First-principles data

| compound | space group | system | method | remark | result |
|---|---|---|---|---|---|
| Hf2ZrNbN4 (11-20) | R-3m | t_film = 4.7 Å | r²SCAN | - | density of states within about 0.2 eV of the Fermi level 0.623 states/eV per atom |
| Y2PtSi | - | (001) surface slab, ~7 Å thick, indexed on the ordered crystal's axes | r²SCAN | doubtful | density of states within about 0.2 eV of the Fermi level 0.342 states/eV per atom |
| CaPtAl2 | R3m | (11-20) surface, 4.3 Å film | GGA-PBEsol | doubtful | density of states within about 0.2 eV of the Fermi level 0.535 states/eV per atom |
| CaPtSi (010) | P2_1/c | t_film = 11.5 Å | MS1 | - | density of states within about 0.2 eV of the Fermi level 0.356 states/eV per atom |
| Fe4GaAl5 | P4/mmm | (110) surface, 8.2 Å film | HSE12 | - | density of states within about 0.2 eV of the Fermi level 0.138 states/eV per atom; spin polarisation near the Fermi level -2.67 %; largest spin moment on one atom 2.997 μB |
| Pd4CuSn | C2/m | (010) surface, 17.2 Å film | AM05 | - | density of states within about 0.2 eV of the Fermi level 0.464 states/eV per atom |
| Ni3CuAl2 | P4/mmm | (110) surface, 4.1 Å film | HISS | - | density of states within about 0.2 eV of the Fermi level 0.368 states/eV per atom |
| Zr2Rh2Ag (100) | P4/mbm | t_film = 11.2 Å | HSE | doubtful | density of states within about 0.2 eV of the Fermi level 0.645 states/eV per atom |
| BaIrPdIn2 (100) | P4/nmm | t_film = 7.0 Å | vdW-DF2 | - | density of states within about 0.2 eV of the Fermi level 0.668 states/eV per atom |
| CaLaSi2 (001) | Cmcm | t_film = 6.6 Å | GGA-PBEsol | - | density of states within about 0.2 eV of the Fermi level 0.409 states/eV per atom |
| Mn3Sn2 (10-11) | R-3m | t_film = 4.5 Å | PBEsol+SOC | not the ground state; doubtful | density of states within about 0.2 eV of the Fermi level 1.521 states/eV per atom; largest spin moment on one atom 1.333 μB; largest orbital moment on one atom, in size 0.021 μB |
| Zr3TaSe7Te | Cm | 2D sheet, 1-layer-thick film | HSE06+D3(BJ) | - | density of states within about 0.2 eV of the Fermi level 0.220 states/eV per atom |
| Co5Ni2 | - | (001) surface slab, ~11 Å thick ({210} of the parent cubic lattice) | SOGGA | - | density of states within about 0.2 eV of the Fermi level 1.057 states/eV per atom; spin polarisation near the Fermi level -71.01 %; largest spin moment on one atom 1.966 μB |
| BaAg2BSe4 (100) | I-42m | t_film = 6.8 Å | HISS | - | density of states within about 0.2 eV of the Fermi level 0.266 states/eV per atom |
| HfTiNi2 | - | (11-20) film, about 8 Å thick (on the ordered crystal's own axes), with Pt for the outermost Ni | HSE | - | density of states within about 0.2 eV of the Fermi level 0.478 states/eV per atom |
| Y6AsN2S2 (110) | C2/m | t_film = 10.6 Å | HSE | - | density of states within about 0.2 eV of the Fermi level 0.315 states/eV per atom |
| Zr6AuAg | I4/mmm | - | GAM | - | density of states within about 0.2 eV of the Fermi level 0.882 states/eV per atom |
| La6RuSn2 (10-10) | P-62m | t_film = 21.8 Å | r2SCAN+SOC | - | density of states within about 0.2 eV of the Fermi level 1.022 states/eV per atom |
| Sc3HfCu2 (110) | P4mm | t_film = 4.5 Å | GGA-PBEsol | - | density of states within about 0.2 eV of the Fermi level 1.201 states/eV per atom; spin polarisation near the Fermi level 8.55 %; largest spin moment on one atom 0.072 μB |
| Pt2Ni3Al5 (110) | P2/m | t_film = 10.9 Å | r²SCAN | - | density of states within about 0.2 eV of the Fermi level 0.427 states/eV per atom |
| Ta8Ir (110) | I4/mmm | t_film = 13.7 Å | GGA-PBEsol | - | density of states within about 0.2 eV of the Fermi level 0.926 states/eV per atom |
| NiAgIn2 (010) | Imm2 | t_film = 8.6 Å | r²SCAN | doubtful: the cells may differ in a second way, such as a distortion that only some of them made, so their differences needn't come from the stated change | density of states within about 0.2 eV of the Fermi level 0.503 states/eV per atom |
| SrNiGa3 | I4mm | (100) surface, 8.5 Å film | GGA-PBEsol | - | density of states within about 0.2 eV of the Fermi level 0.611 states/eV per atom |
| Ru2CuAl3 (001) | Pmma | t_film = 12.6 Å | HSE12s | - | density of states within about 0.2 eV of the Fermi level 0.332 states/eV per atom |
| ordered Ta0.8Nb0.2W (110) | P4/mmm | t_film = 9.1 Å | r²SCAN | - | density of states within about 0.2 eV of the Fermi level 0.719 states/eV per atom |
| SrNi4P2 (001) | P4_2/mnm | t_film = 5.2 Å | r2SCAN+rVV10 | doubtful | density of states within about 0.2 eV of the Fermi level 0.736 states/eV per atom |
| YbZnSn (10-10) | P6_3mc | t_film = 4.0 Å | r2SCAN+SOC | doubtful | density of states within about 0.2 eV of the Fermi level 4.193 states/eV per atom |
| WRu12 (001) | Im-3 | t_film = 10.7 Å | GGA-PBEsol | - | density of states within about 0.2 eV of the Fermi level 1.243 states/eV per atom |
| PrAlGe | I4_1md | - | GGA-PBEsol | doubtful | density of states within about 0.2 eV of the Fermi level 2.763 states/eV per atom |
| caesium borohydride | - | (001) surface slab, approximately 14 Å thick, indexed in the ordered unit cell, with Br on the outermost H sites | TASK | - | density of states within about 0.2 eV of the Fermi level 0.088 states/eV per atom |
| Nb2V2C3 | C2/m | - | GGA-PBEsol | - | density of states within about 0.2 eV of the Fermi level 0.518 states/eV per atom; shear modulus (Hill average) 147.5 GPa; Young's modulus (Hill average) 367.4 GPa; Poisson's ratio (Hill average) 0.245; longitudinal speed of sound in a polycrystal 7.975 km/s; transverse speed of sound in a polycrystal 4.634 km/s |
| TaNb2Mo3 (010) | Amm2 | t_film = 9.6 Å | HSE12s | - | density of states within about 0.2 eV of the Fermi level 0.783 states/eV per atom |